DFT results

| formula | space group | method | maximum local spin moment [μB] |
|---|---|---|---|
| Cs2CuFeF6 | P-3m1, #164 | PBE+U | 4.330 |